* Nb6CuP2 (P-62m): r2SCAN average volume per atom 16.0 Å³ per atom